First-principles data

[r2SCAN] Ni₇Sc in P6̄m2: E_f = -0.10 eV per atom